[TASK on r2SCAN+rVV10 geometries] 2H-MoSe2 (space group P63/mmc) doped with 2.0×10²¹ cm⁻³ rhenium occupying 12.5% of the molybdenum sites, non-SOC calculation, bulk layered phase, ordered array of charge-neutral dopants, undoped lattice constants from r2SCAN+rVV10 (remark: not checked against measurements): shift of the valence band edge on doping (aligned at the host's cores) = -0.094 eV, spectral weight kept by the valence band edge = 96 %, share of the valence band edge on Re = 5.8 %, spin splitting of the valence band edge (minority minus majority) = 0.078 eV, shift of the conduction band edge on doping (aligned at the host's cores) = -0.093 eV, spectral weight kept by the conduction band edge = 82 %
[r2SCAN meta-GGA] Si3Ge (P-4m2) with B on 2.08% of the Si sites (7.5×10²⁰ cm⁻³), ordered alloy, periodic array of neutral dopants, site beside 4 Si, at the undoped r2SCAN lattice, site symmetry -42m, no spin-orbit coupling (remark: not checked against measurements; another form is close in energy, and other methods may prefer it): shift of the valence band edge on doping (aligned at the host's cores) = 0.078 eV, spectral weight kept by the valence band edge = 99 %, share of the valence band edge on B = 1.9 %, shift of the conduction band edge on doping (aligned at the host's cores) = 0.030 eV, spectral weight kept by the conduction band edge = 99 %, share of the conduction band edge on B = 0.0 %
[HSE06 on r2SCAN geometries] P6_3mc GaN with a substitutional O_N concentration of 9.2×10²⁰ cm⁻³ (2.08% of N sites), periodic dopants in charge state q = 0, undoped lattice parameters from r2SCAN, w/o SOC (remark: not checked against measurements): shift of the valence band edge on doping (aligned at the host's cores) = -0.048 eV, spectral weight kept by the valence band edge = 97 %, share of the valence band edge on O = 0.4 %, shift of the conduction band edge on doping (aligned at the host's cores) = -0.223 eV, spectral weight kept by the conduction band edge = 97 %, share of the conduction band edge on O = 1.8 %
[TASK on r2SCAN geometries] 3C polytype of SiC (F-43m) in which tellurium substitutes for 1.56% of the carbon atoms (7.6×10²⁰ dopants per cm³), periodic dopants in charge state q = 0, undoped lattice parameters from r2SCAN, w/o SOC (remark: not checked against measurements): shift of the valence band edge on doping (aligned at the host's cores) = 0.022 eV, spectral weight kept by the valence band edge = 93 %, share of the valence band edge on Te = 6.6 %, shift of the conduction band edge on doping (aligned at the host's cores) = -0.171 eV, spectral weight kept by the conduction band edge = 97 %, share of the conduction band edge on Te = 2.5 %
[r2SCAN meta-GGA] 3C-SiC (F-43m) with In on 3.12% of the C sites (1.5×10²¹ cm⁻³), periodic array of neutral dopants, at the undoped r2SCAN lattice, no spin-orbit coupling (remark: not checked against measurements): shift of the valence band edge on doping (aligned at the host's cores) = -0.279 eV, spectral weight kept by the valence band edge = 79 %, share of the valence band edge on In = 1.8 %, spin splitting of the valence band edge (minority minus majority) = 0.023 eV, shift of the conduction band edge on doping (aligned at the host's cores) = 0.043 eV, spectral weight kept by the conduction band edge = 93 %
[r2SCAN meta-GGA] Sb-substituted SiGe (F-43m, 3.7% Sb occupancy on the Si site, 8.7×10²⁰ cm⁻³), ordered alloy, periodically repeated neutral dopants, lattice constants fixed at the undoped r2SCAN values, no SOC (remark: not checked against measurements): shift of the valence band edge on doping (aligned at the host's cores) = -0.047 eV, spectral weight kept by the valence band edge = 99 %, share of the valence band edge on Sb = 3.5 %, shift of the conduction band edge on doping (aligned at the host's cores) = -0.061 eV, spectral weight kept by the conduction band edge = 99 %, share of the conduction band edge on Sb = 4.3 %
[r2SCAN meta-GGA] Ia-3 phase of In2O3 in which tin substitutes for 6.25% of the indium atoms (1.9×10²¹ dopants per cm³), charge-neutral periodic doping, site bonded to 6 oxygen atoms, cell fixed to the undoped r2SCAN lattice, dopant site symmetry -3, no spin-orbit interaction (remark: not checked against measurements; another form is close in energy, and other methods may prefer it): shift of the valence band edge on doping (aligned at the host's cores) = -0.082 eV, spectral weight kept by the valence band edge = 96 %, share of the valence band edge on Sn = 0.4 %, shift of the conduction band edge on doping (aligned at the host's cores) = -0.162 eV, spectral weight kept by the conduction band edge = 98 %, share of the conduction band edge on Sn = 4.2 %
[TASK on r2SCAN geometries] SiGe (F-43m) at 6.25% C occupancy of the Ge site (1.5×10²¹ C atoms per cm³), ordered alloy, periodically repeated neutral dopants, lattice constants fixed at the undoped r2SCAN values, no SOC (remark: not checked against measurements): shift of the valence band edge on doping (aligned at the host's cores) = -0.040 eV, spectral weight kept by the valence band edge = 92 %, share of the valence band edge on C = 2.4 %, shift of the conduction band edge on doping (aligned at the host's cores) = -0.068 eV, spectral weight kept by the conduction band edge = 91 %, share of the conduction band edge on C = 1.9 %
[r2SCAN meta-GGA] P63mc phase of ZnO incorporating 1.2×10²¹ Cd atoms per cm³ in place of 2.78% of its Zn atoms, periodic dopants in charge state q = 0, undoped lattice parameters from r2SCAN, w/o SOC (remark: not checked against measurements): shift of the valence band edge on doping (aligned at the host's cores) = 0.020 eV, spectral weight kept by the valence band edge = 97 %, share of the valence band edge on Cd = 0.8 %, shift of the conduction band edge on doping (aligned at the host's cores) = -0.029 eV, spectral weight kept by the conduction band edge = 100 %, share of the conduction band edge on Cd = 3.2 %
[TASK on r2SCAN geometries] 3C polytype of SiC (F-43m) in which phosphorus substitutes for 1.56% of the carbon atoms (7.6×10²⁰ dopants per cm³), periodic dopants in charge state q = 0, undoped lattice parameters from r2SCAN, w/o SOC (remark: not checked against measurements): shift of the valence band edge on doping (aligned at the host's cores) = -0.007 eV, spectral weight kept by the valence band edge = 99 %, share of the valence band edge on P = 2.2 %, shift of the conduction band edge on doping (aligned at the host's cores) = -0.081 eV, spectral weight kept by the conduction band edge = 99 %, share of the conduction band edge on P = 1.8 %
[HSE06 on r2SCAN geometries] SiC (polytype 3C, space group F-43m, dopant B, Si-site dopant occupancy 3.12%, concentration 1.5×10²¹ cm⁻³), periodic dopants in charge state q = 0, undoped lattice parameters from r2SCAN, w/o SOC (remark: not checked against measurements): shift of the valence band edge on doping (aligned at the host's cores) = 0.194 eV, spectral weight kept by the valence band edge = 98 %, share of the valence band edge on B = 1.5 %, shift of the conduction band edge on doping (aligned at the host's cores) = 0.136 eV, spectral weight kept by the conduction band edge = 100 %, share of the conduction band edge on B = 0.4 %
[HSE06 on r2SCAN geometries] Si:C (Fd-3m, 3.12 at.% substitutional, N_C = 1.5×10²¹ cm⁻³), periodic dopants in charge state q = 0, undoped lattice parameters from r2SCAN, w/o SOC (remark: not checked against measurements): shift of the valence band edge on doping (aligned at the host's cores) = 0.004 eV, spectral weight kept by the valence band edge = 93 %, share of the valence band edge on C = 2.7 %, shift of the conduction band edge on doping (aligned at the host's cores) = 0.022 eV, spectral weight kept by the conduction band edge = 95 %, share of the conduction band edge on C = 2.7 %
[LAK on r2SCAN geometries] Si (Fd-3m) with C on 1.56% of the Si sites (7.7×10²⁰ cm⁻³), periodic array of neutral dopants, at the undoped r2SCAN lattice, no spin-orbit coupling (remark: not checked against measurements): shift of the valence band edge on doping (aligned at the host's cores) = 0.004 eV, spectral weight kept by the valence band edge = 96 %, share of the valence band edge on C = 1.3 %, shift of the conduction band edge on doping (aligned at the host's cores) = -0.004 eV, spectral weight kept by the conduction band edge = 92 %, share of the conduction band edge on C = 2.3 %
[r2SCAN meta-GGA] B-substituted SiGe (F-43m, 3.7% B occupancy on the Ge site, 8.7×10²⁰ cm⁻³), ordered alloy, periodically repeated neutral dopants, lattice constants fixed at the undoped r2SCAN values, no SOC (remark: not checked against measurements): shift of the valence band edge on doping (aligned at the host's cores) = 0.066 eV, spectral weight kept by the valence band edge = 99 %, share of the valence band edge on B = 1.8 %, shift of the conduction band edge on doping (aligned at the host's cores) = 0.041 eV, spectral weight kept by the conduction band edge = 98 %, share of the conduction band edge on B = 0.6 %
[LAK on r2SCAN geometries] P63mc phase of ZnO incorporating 2.6×10²¹ Sc atoms per cm³ in place of 6.25% of its Zn atoms, periodic dopants in charge state q = 0, undoped lattice parameters from r2SCAN, w/o SOC (remark: not checked against measurements): shift of the valence band edge on doping (aligned at the host's cores) = -0.015 eV, spectral weight kept by the valence band edge = 75 %, share of the valence band edge on Sc = 0.1 %, shift of the conduction band edge on doping (aligned at the host's cores) = 0.036 eV, spectral weight kept by the conduction band edge = 97 %, share of the conduction band edge on Sc = 2.4 %
[TASK on r2SCAN geometries] β-Ga2O3 (C2/m) with Zr on 4.17% of the Ga sites (1.6×10²¹ cm⁻³), periodic array of neutral dopants, site beside 6 O, at the undoped r2SCAN lattice, site symmetry m, no spin-orbit coupling (remark: not checked against measurements): shift of the valence band edge on doping (aligned at the host's cores) = -0.073 eV, spectral weight kept by the valence band edge = 93 %, share of the valence band edge on Zr = 0.0 %, shift of the conduction band edge on doping (aligned at the host's cores) = 0.021 eV, spectral weight kept by the conduction band edge = 96 %, share of the conduction band edge on Zr = 0.8 %
[LAK on r2SCAN geometries] Si-substituted GaAs (F-43m, 1.56% Si occupancy on the Ga site, 3.4×10²⁰ cm⁻³), periodic dopants in charge state q = 0, undoped lattice parameters from r2SCAN, w/o SOC (remark: not checked against measurements): shift of the valence band edge on doping (aligned at the host's cores) = -0.027 eV, spectral weight kept by the valence band edge = 99 %, share of the valence band edge on Si = 0.1 %, shift of the conduction band edge on doping (aligned at the host's cores) = -0.082 eV, spectral weight kept by the conduction band edge = 86 %, share of the conduction band edge on Si = 3.5 %
[TASK on r2SCAN geometries] B-substituted SiGe (F-43m, 3.7% B occupancy on the Si site, 8.7×10²⁰ cm⁻³), ordered alloy, periodically repeated neutral dopants, lattice constants fixed at the undoped r2SCAN values, no SOC (remark: not checked against measurements): shift of the valence band edge on doping (aligned at the host's cores) = 0.095 eV, spectral weight kept by the valence band edge = 99 %, share of the valence band edge on B = 1.9 %, shift of the conduction band edge on doping (aligned at the host's cores) = 0.072 eV, spectral weight kept by the conduction band edge = 99 %, share of the conduction band edge on B = 0.9 %
[r2SCAN meta-GGA] 3C polytype of SiC (F-43m) in which nitrogen substitutes for 0.926% of the carbon atoms (4.5×10²⁰ dopants per cm³), periodic dopants in charge state q = 0, undoped lattice parameters from r2SCAN, w/o SOC (remark: not checked against measurements): shift of the valence band edge on doping (aligned at the host's cores) = -0.018 eV, spectral weight kept by the valence band edge = 98 %, share of the valence band edge on N = 0.2 %, shift of the conduction band edge on doping (aligned at the host's cores) = -0.027 eV, spectral weight kept by the conduction band edge = 99 %, share of the conduction band edge on N = 0.5 %
[LAK on r2SCAN geometries] SiGe (F-43m) with Ga on 0.926% of the Si sites (2.2×10²⁰ cm⁻³), ordered alloy, periodic array of neutral dopants, at the undoped r2SCAN lattice, no spin-orbit coupling (remark: not checked against measurements): shift of the valence band edge on doping (aligned at the host's cores) = 0.049 eV, spectral weight kept by the valence band edge = 96 %, share of the valence band edge on Ga = 1.7 %, shift of the conduction band edge on doping (aligned at the host's cores) = 0.018 eV, spectral weight kept by the conduction band edge = 99 %, share of the conduction band edge on Ga = 0.3 %
[LAK on r2SCAN geometries] Be-substituted GaAs (F-43m, 1.56% Be occupancy on the Ga site, 3.4×10²⁰ cm⁻³), periodic dopants in charge state q = 0, undoped lattice parameters from r2SCAN, w/o SOC (remark: not checked against measurements): shift of the valence band edge on doping (aligned at the host's cores) = 0.031 eV, spectral weight kept by the valence band edge = 99 %, share of the valence band edge on Be = 0.4 %, shift of the conduction band edge on doping (aligned at the host's cores) = 0.033 eV, spectral weight kept by the conduction band edge = 99 %, share of the conduction band edge on Be = 0.2 %
[HSE06 on r2SCAN geometries] InAs (F-43m) at 6.25% C occupancy of the As site (1.1×10²¹ C atoms per cm³), neutral dopants in a periodic supercell, lattice constants fixed at the undoped r2SCAN+rVV10 values, without SOC (remark: not checked against measurements): shift of the valence band edge on doping (aligned at the host's cores) = 0.082 eV, spectral weight kept by the valence band edge = 97 %, share of the valence band edge on C = 4.0 %, shift of the conduction band edge on doping (aligned at the host's cores) = -0.100 eV, spectral weight kept by the conduction band edge = 97 %, share of the conduction band edge on C = 3.9 %
[TASK on r2SCAN geometries] Si-substituted InAs (F-43m, 3.7% Si occupancy on the In site, 6.6×10²⁰ cm⁻³), neutral dopants in a periodic supercell, lattice constants fixed at the undoped r2SCAN+rVV10 values, without SOC (remark: not checked against measurements): shift of the valence band edge on doping (aligned at the host's cores) = -0.059 eV, spectral weight kept by the valence band edge = 96 %, share of the valence band edge on Si = 0.2 %, shift of the conduction band edge on doping (aligned at the host's cores) = -0.189 eV, spectral weight kept by the conduction band edge = 91 %, share of the conduction band edge on Si = 4.3 %
[TASK on r2SCAN geometries] N-doped 4H-SiC (P6₃mc, 0.781% of C sites substituted, 3.8×10²⁰ cm⁻³), periodically repeated neutral dopants, h site coordinated by 4 Si, r2SCAN lattice constants of the pristine host, site symmetry 3m, no SOC (remark: not checked against measurements; another form is close in energy, and other methods may prefer it): shift of the valence band edge on doping (aligned at the host's cores) = -0.017 eV, spectral weight kept by the valence band edge = 99 %, share of the valence band edge on N = 0.1 %, shift of the conduction band edge on doping (aligned at the host's cores) = -0.031 eV, spectral weight kept by the conduction band edge = 96 %, share of the conduction band edge on N = 0.4 %